First-principles data

regular In-O bond in the near-interface region of Al$_{2}$O$_{3}$ on the cation-terminated (001) surface of In$_{0.5}$Ga$_{0.5}$As, 0.5 Å into the amorphous Al2O3 from interface 1, the upper cation-terminated (001) face of In0.5Ga0.5As against Al2O3, total charge 0, reaction: among the atoms of In-O + HF, a step that breaks In-O and F-H and forms O-H by HSE06 (remark: one path at one site in one model; a more direct path may be much lower; not checked against measurements) → forward barrier 0.04 eV, reverse barrier 1.14 eV
•Si≡O3 defect near the interface of SiO$_{2}$ on Si-strained Si$_{0.5}$Ge$_{0.5}$(001), 3.6 Å into the amorphous SiO2 from interface 2, total charge 0, reaction: Si-H + HCl → Si-Cl + H2 by HISS (remark: one path at one site in one model; not checked against measurements) → forward barrier 1.85 eV
regular Ge-O bond near the GeO$_{2}$/Ge(001) interface, 1.4 Å into the amorphous GeO2 from interface 1, total charge 0, reaction: Ge-O + H2 → Ge-H + H-O by HISS (remark: one path at one site in one model; may include a change elsewhere in the stack; not checked against measurements) → forward barrier 1.66 eV, reverse barrier 1.97 eV, reaction energy (final less initial state) -0.30 eV
•Ga≡N3 defect near the interface of SiO$_{2}$ on polar-face Al$_{0.25}$Ga$_{0.75}$N, 0.6 Å into the Al0.25Ga0.75N from interface 1, the metal face, (0001), of Al0.25Ga0.75N against SiO2, total charge 0, reaction: among the atoms of Ga-H + H′2, a step that breaks Ga-H and H-H and forms Ga-O and H-H by RPBE (remark: one path at one site in one model; a more direct path may be much lower; the H2 is bound to the site; not checked against measurements) → forward barrier 0.54 eV
a Ge dangling bond (backed by two Si and one Ge) near the interface of SiO2 on relaxed Si0.75Ge0.25(001), 0.9 Å into the Si0.75Ge0.25 from interface 1, total charge 0, reaction: Ge• + HCl → Ge-Cl + H by HSE06 (remark: one path at one site in one model; the released atom ends up bonded, not free; an end point may not be fully relaxed; the climb out of an intermediate well exceeds this barrier; more than one step, with one saddle converged; the path dips below its start; not checked against measurements) → forward barrier 0.44 eV
O vacancy in the interface region of SiO$_{2}$ on Si(001), model 3, 0.1 Å into the amorphous SiO2 from interface 1, total charge 0, reaction: Si-Si + H2O → Si-OH + H-Si by RPBE (remark: one path at one site in one model; not checked against measurements) → forward barrier 1.70 eV, reverse barrier 2.17 eV, reaction energy (final less initial state) -0.47 eV
O vacancy in the interfacial region of orthorhombic HfO$_{2}$(100) on amorphous SiO$_{2}$, 5.0 Å into the amorphous SiO2 from interface 1, total charge +1, reaction: Si-H-Si → Si-Si + H on a nearby anion by HSE06 (remark: one path at one site in one model; not checked against measurements) → forward barrier 1.47 eV
C dangling bond back-bonded to three Si atoms near the interface of SiO$_{2}$ on the polar (0001) and (000-1) faces of 4H-SiC, 0.8 Å into the 4H-SiC from interface 2, the C face, (000-1), of 4H-SiC against SiO2, total charge +1, reaction: among the atoms of C-H + H on an anion, a step that breaks O-H and forms C-H by r2SCAN (remark: one path at one site in one model; a more direct path may be much lower; the reactants have a lower arrangement; the same calculation in HSE06 missed its lab check) → forward barrier 1.41 eV
Si_2O≡Si dangling bond near the Si(001)/HfO$_{2}$ interface, 0.4 Å into the Si from interface 1, the upper (001) face of Si against HfO2, total charge 0, reaction: Si-H + H2O → Si-OH + H2 by r2SCAN+rVV10 (remark: one path at one site in one model; more than one step, with one saddle converged; the reactants have a lower arrangement; the start differs between HSE06 and r2SCAN; not checked against measurements) → forward barrier 0.97 eV
•Ge≡Ge3 defect near the HfO$_{2}$/Ge(001) interface, 0.6 Å into the Ge from interface 1, the upper (001) face of Ge against HfO2, total charge 0, reaction: Ge-H → bare Ge + H in a nearby bond by r2SCAN (remark: one path at one site in one model; a route with other bond changes is lower; not checked against measurements) → forward barrier 1.84 eV, reverse barrier 0.70 eV
•Si≡Si3 defect near the HfSiO$_{4}$/Si(001) interface, 0.5 Å into the Si from interface 2, the lower (001) face of Si against HfSiO4, total charge 0, reaction: Si• + H2O → Si-OH + H by LC-ωPBE (remark: one path at one site in one model; the released atom ends up bonded, not free; an end point may not be fully relaxed; more than one step, with one saddle converged; the path dips below its start; not checked against measurements) → forward barrier 1.00 eV
an O vacancy near the interface of orthorhombic Hf0.5Zr0.5O2(100) on amorphous Al2O3, 0.0 Å into the amorphous Al2O3 from interface 1, total charge +2, reaction: H in the O vacancy + H on a nearby anion → the vacancy + H2 by HISS (remark: one path at one site in one model; not checked against measurements) → forward barrier 1.25 eV, reverse barrier 0.22 eV, reaction energy (final less initial state) 1.03 eV
unsaturated Ge bond with Ge_2Si back-bonds near the SiO$_{2}$/Si$_{0.25}$Ge$_{0.75}$(001) interface, Si$_{0.25}$Ge$_{0.75}$ being strain-free, 0.5 Å into the Si0.25Ge0.75 from interface 2, total charge 0, reaction: Ge• + H2O → Ge-OH + H by r2SCAN (remark: one path at one site in one model; the released atom ends up bonded, not free; an end point may not be fully relaxed; more than one step, with one saddle converged; not checked against measurements) → forward barrier 1.82 eV
unsaturated three-coordinated C with three C back-bonds close to the interface of SiO$_{2}$ on diamond(111), 0.7 Å into the diamond from interface 1, total charge 0, reaction: C• + H2O → C-OH + H by LC-ωPBE (remark: one path at one site in one model; not checked against measurements) → forward barrier 3.48 eV, reverse barrier 1.10 eV, reaction energy (final less initial state) 2.39 eV